[rev-vdW-DF2] CH3OH* → CH3O* + H* on the Si-terminated C54-TiSi2(111) surface: transition-state O–H bond length for the bond being broken = 1.30 angstrom, imaginary frequency of the transition state (magnitude, rigid slab) = 1277 cm⁻¹, net atomic Bader charges summed over the adsorbate in the transition state = -0.54 e, zero-point energy contribution to the forward activation barrier = -0.20 eV
[HSE06 ΔSCF on r²SCAN+rVV10 geometries] amorphous SiO2 surface with OH at an areal density of 4.1 nm⁻², Cl atom (in AlCl2; bonded to Al; accepting 2 H bonds from O) of the adsorbed product of the step O-H* + AlCl3 → O-AlCl2* + HCl, areal coverage of 0.69 per square nanometer (remark: its lab check passed, but had no case like this; one small patch, and a learned potential made the glass; the surface is metastable, as it has a lower form; the product may have lower forms): binding energy Eb of the chlorine 2p3/2 level with respect to the vacuum level of the surface without adsorbates (calibrated to one measured line) = 205.45 eV
[r²SCAN+rVV10//rev-vdW-DF2] the reaction SiH2N(C(CH3)(NCH(CH3)2))(CH(CH3)2)* → iPr-amd* + SiH2* on Ni/Si-terminated NiSi(111), iPr-amd: N,N'-diisopropylacetamidinate (remark: the same calculation in rev-vdW-DF2 missed its lab check): barrier height from the adsorbed reactant to the transition state = 0.72 eV
[CCSD(T)//ωB97X-D3(BJ)] gaseous VF3, name: vanadium trifluoride (remark: not checked against measurements): E(neutral) − E(anion) with both at the neutral equilibrium geometry = 1.31 eV, AEA = 1.73 eV, vertical detachment energy of the anion = 2.37 eV
[HSE06 on r²SCAN geometries] amorphous InGaZnO4 (cooled at 3 K/ps), O atom (bonded to 2 In, 1 Ga and 1 Zn at 2.01 to 2.19 Å), defect-free, quenched sample 4 (remark: such values missed their lab check; a learned potential made the glass): nuclear quadrupole coupling constant C_Q of ¹⁷O = 2.21 MHz
[PBEsol ΔSCF on r²SCAN+rVV10 geometries] bare TiN(100), Hf atom (bonded to 4 O, and to N of the surface) of intact adsorbed Hf(OMe)4, coverage 0.86 per nm² (remark: its lab check passed, but had no case like this; its calibration, in a metal, may not carry over; less sure for a transition metal in a compound): hafnium 4f7/2 electron binding energy below the Fermi level after calibration against a single experimental peak = 15.67 eV
[rev-vdW-DF2 on r²SCAN+rVV10 geometries] a-AlN, reaction Al-N + H2O → Al-OH + H-N of one molecule with one Al-N bond, one Al–N bond (1.86 Å, chosen for a low saddle-point energy), Al under attack 4-fold coordinated by N, leaving N 4-fold by Al at 86°, 107° and 162° to the bond (remark: the same calculation in r2SCAN+rVV10 missed its lab check on reaction energies; a learned potential made the glass; other bonds change too; the search is unsure in glasses with a metal; the molecule falls apart with no barrier; the attacked bond doesn't fully break): overall reaction energy from the free gas molecule and guest-free glass to the product (negative if downhill) = -1.49 eV
[LC-ωPBE-D3(BJ)/SMD//B3LYP-D4] aqueous reaction Si(NH2)2F-NHSiH3 + HF + H3PO4 (Si–N cleavage, silicon nitride cluster model), associative mechanism, 3 additional explicit waters, preformed etchant complex at 1 mol/L (remark: this method missed its lab check): reactant-complex free energy at 25 °C, referenced to the free reactants = -2.2 kJ mol⁻¹, G(TS1) − G(separated reactants) for Si–F formation at 25 °C = 13.2 kJ mol⁻¹, Gibbs energy change from the separated reactants to the first intermediate (adduct) at 25 °C = -58.4 kJ mol⁻¹, Gibbs free energy change from the separated reactants to the second intermediate, an adduct, at 25 °C = -73.8 kJ mol⁻¹, ΔG(isolated reactants → TS3) at 25 °C with the Si-O bond forming in TS3 = -48.6 kJ mol⁻¹, G_rel of the 3rd intermediate (adduct, T = 25 °C, zero at isolated reactants) = -89.9 kJ mol⁻¹